1. AuLi₂Cl₃ in Cmcm: SevenNet-0 (machine-learned potential) V/N 19.7 Å3/atom
2. Sc₂BiSbSe₄Te₂, 2D form: WC calculated min. direct gap 1.435 eV
3. K₃PS₂Se₂ in Fmm2: PBE enthalpy of formation -0.93 eV/atom
4. LaBiRu2O6 in R32: PBEsol V/N 12.0 Å3/atom
5. PdNiGe₂ in P2₁/c, under biaxial strain of +1.5% in the (001) plane: SevenNet-0 (machine-learned potential) strain energy Es 1.716 meV/atom, direction-averaged in-plane stress σip (positive for tension) 1.219 GPa
6. LiSrGaP₂ in I4̄m2, ε_[110] = +2%, uniaxial: SevenNet-l3i5 (machine-learned potential) V/N 20.3 Å3/atom
7. InAl in R3̄m: PBEsol V/N 21.0 Å3/atom
8. VWS₃Se in P3m1, fixed NbWS₃Se cell: rev-vdW-DF2 density of states within about 0.2 eV of the Fermi energy 0.359 states/eV per atom, degree of spin polarisation around EF -52.05 %, maximum atom-resolved spin moment 0.718 μB
9. CsCl-type RuAl, under biaxial strain of -2.4% in the (001) plane: PBE (remark: without LO-TO splitting) top zone-centre optical mode 333 1/cm
10. Pb₇S₄Se₃ in R3̄m: PBE (remark: doubtful) hole eff. mass (directional harmonic avg.) 0.141 m_0
11. HfTi3O8 in P-4m2, +6.75% shear strain between [110] and [001]: HSE06 (remark: doubtful: the cells may differ in a second way, such as a distortion that only some of them made, so their differences needn't come from the stated change) calculated min. direct gap 3.783 eV
12. HgFI in P4̄m2: RPBE+D3 (remark: doubtful) hole eff. mass (directional harmonic avg.) 1.177 m_0